According to r2SCAN, Sc2ZrIr3 in #123 has a magnitude of the Zr quadrupole coupling constant of 8.42 MHz and a Zr NQR frequency ν_NQR (highest line) of 2.53 MHz.